DFT results

* In0.1875Ga0.8125As0.3125P0.3125Sb0.375/InP on InP(001): HSE06 with spin–orbit coupling electron barrier from the first layer into the second -0.117 eV, hole barrier from the first layer into the second 0.672 eV, calculated first layer's gap 0.829 eV, calculated second layer's gap 1.384 eV
* Cd0.8125Mg0.1875Se/InAs0.6875Sb0.3125 on InAs(110): HSE06 with spin–orbit coupling (remark: this method failed a lab check: barrier for electrons) electron barrier from the first layer into the second -0.254 eV
* junction between AlxGa1−xSb (x = 0.8125) and GaSb (substrate: GaSb(001)): HSE06 with spin–orbit coupling electron barrier from the first layer into the second -0.421 eV, hole barrier from the first layer into the second -0.361 eV, calculated first layer's gap 1.371 eV, calculated second layer's gap 0.589 eV
* junction between KNbO3 and YxBi1−xScO3 (x = 0.5) (substrate: KTaO3(001)): a dielectric-dependent hybrid with spin–orbit coupling (remark: this method failed a lab check: barrier for electrons) electron barrier from the first layer into the second 2.014 eV
* junction between β-(AlxGa1−x)2O3 (x = 0.125) and β-(AlxGa1−x)2O3 (x = 0.75) (substrate: β-Al1.5Ga0.5O3(010)): a dielectric-dependent hybrid with spin–orbit coupling electron barrier from the first layer into the second 1.337 eV, calculated first layer's gap 5.528 eV, calculated second layer's gap 7.064 eV
* junction between Zn0.5625Mg0.4375S0.5Te0.5 and MgSe (substrate: InP(110)): HSE06 with spin–orbit coupling electron barrier from the first layer into the second 0.041 eV, hole barrier from the first layer into the second 1.112 eV, calculated first layer's gap 2.380 eV, calculated second layer's gap 3.533 eV
* junction between β-Al0.5In0.25Ga1.25O3 and β-(AlxGa1−x)2O3 (x = 0.25) (substrate: β-Ga2O3(−201)): a dielectric-dependent hybrid with spin–orbit coupling electron barrier from the first layer into the second 0.061 eV, calculated first layer's gap 5.183 eV, calculated second layer's gap 5.409 eV
* junction between Cd0.5Mg0.5S0.4375Se0.5625 and HgxCd1−xS (x = 0.625) (substrate: Zn0.0625Mg0.9375Se(001)): HSE06 with spin–orbit coupling electron barrier from the first layer into the second -1.243 eV, hole barrier from the first layer into the second -0.450 eV, calculated first layer's gap 2.608 eV, calculated second layer's gap 0.914 eV
* junction between In0.5625Al0.4375As0.5P0.5 and InAs1−xPx (x = 0.1875) (substrate: InP(001)): HSE06 with spin–orbit coupling electron barrier from the first layer into the second -0.743 eV, hole barrier from the first layer into the second -0.422 eV, calculated first layer's gap 1.675 eV, calculated second layer's gap 0.511 eV
* junction between Si1−xGex (x = 0.75) and Si (substrate: Si(001)): HSE06 with spin–orbit coupling electron barrier from the first layer into the second -0.272 eV, hole barrier from the first layer into the second 0.786 eV, calculated first layer's gap 0.608 eV, calculated second layer's gap 1.123 eV
* junction between MgS1−xTex (x = 0.4375) and HgxMg1−xSe (x = 0.3125) (substrate: ZnTe(001)): HSE06 with spin–orbit coupling electron barrier from the first layer into the second -1.260 eV, hole barrier from the first layer into the second 0.193 eV, calculated first layer's gap 2.927 eV, calculated second layer's gap 1.861 eV
* junction between LaxBi1−xAlO3 (x = 0.5) and LaAlO3 (substrate: LaAlO3(001)): a dielectric-dependent hybrid with spin–orbit coupling (remark: this method failed a lab check: barrier for electrons) electron barrier from the first layer into the second 1.067 eV
* junction between InxGa1−xP (x = 0.4375) and GaAs (substrate: Al0.0625Ga0.9375As(001)): HSE06 with spin–orbit coupling electron barrier from the first layer into the second -0.192 eV, hole barrier from the first layer into the second -0.458 eV, calculated first layer's gap 1.952 eV, calculated second layer's gap 1.302 eV
* junction between Al0.0625Ga0.9375As0.5P0.5 and In0.1875Al0.75Ga0.0625P (substrate: AlAs0.25P0.75(001)): HSE06 with spin–orbit coupling electron barrier from the first layer into the second -0.467 eV, hole barrier from the first layer into the second 0.692 eV, calculated first layer's gap 1.984 eV, calculated second layer's gap 2.208 eV
* junction between Hg0.625Mg0.375Se0.8125Te0.1875 and Hg0.125Cd0.5Mg0.375S0.3125Se0.1875Te0.5 (substrate: GaSb(001)): HSE06 with spin–orbit coupling electron barrier from the first layer into the second 0.724 eV, hole barrier from the first layer into the second 0.029 eV, calculated first layer's gap 0.799 eV, calculated second layer's gap 1.552 eV
* junction between PbSnxTi1−xO3 (x = 0.5) and PbTiO3 (substrate: SrTiO3(001)): a dielectric-dependent hybrid with spin–orbit coupling (remark: this method failed a lab check: barrier for electrons) electron barrier from the first layer into the second -0.451 eV
* junction between PbTiO3 and Ba0.5Pb0.5Sn0.25Ti0.75O3 (substrate: PbTiO3(001)): a dielectric-dependent hybrid with spin–orbit coupling (remark: this method failed a lab check: barrier for electrons) electron barrier from the first layer into the second -0.047 eV
* junction between AlxGa1−xAs (x = 0.375) and GaAs1−xPx (x = 0.5625) (substrate: GaAs0.4375P0.5625(001)): HSE06 with spin–orbit coupling electron barrier from the first layer into the second 0.139 eV, hole barrier from the first layer into the second 0.141 eV, calculated first layer's gap 1.742 eV, calculated second layer's gap 2.023 eV
* junction between In0.625Al0.25Ga0.125P and AlAs (substrate: GaAs(001)): HSE06 with spin–orbit coupling electron barrier from the first layer into the second -0.127 eV, hole barrier from the first layer into the second -0.005 eV, calculated first layer's gap 2.103 eV, calculated second layer's gap 1.971 eV
* junction between AlAs1−xPx (x = 0.4375) and In0.0625Al0.5625Ga0.375As0.75P0.25 (substrate: GaP0.9375Sb0.0625(001)): HSE06 with spin–orbit coupling electron barrier from the first layer into the second 0.253 eV, hole barrier from the first layer into the second -0.412 eV, calculated first layer's gap 1.877 eV, calculated second layer's gap 1.717 eV
* junction between SrxPb1−xHfO3 (x = 0.5) and BaZrxHf1−xO3 (x = 0.25) (substrate: BaZr0.25Hf0.75O3(001)): a dielectric-dependent hybrid with spin–orbit coupling (remark: this method failed a lab check: barrier for electrons) electron barrier from the first layer into the second 0.157 eV
* junction between AlxGa1−xAs (x = 0.125) and In0.125Ga0.875As0.1875P0.8125 (substrate: GaAs(001)): HSE06 with spin–orbit coupling electron barrier from the first layer into the second 0.157 eV, hole barrier from the first layer into the second 0.182 eV, calculated first layer's gap 1.439 eV, calculated second layer's gap 1.778 eV
* junction between InxGa1−xN (x = 0.25) and GaN (substrate: GaN(0001)): HSE06 with spin–orbit coupling electron barrier from the first layer into the second 0.656 eV, calculated first layer's gap 2.295 eV, calculated second layer's gap 3.223 eV
* junction between β-(AlxGa1−x)2O3 (x = 0.25) and β-Al0.25In0.25Ga1.5O3 (substrate: β-Ga2O3(010)): a dielectric-dependent hybrid with spin–orbit coupling electron barrier from the first layer into the second -0.469 eV, calculated first layer's gap 5.440 eV, calculated second layer's gap 5.016 eV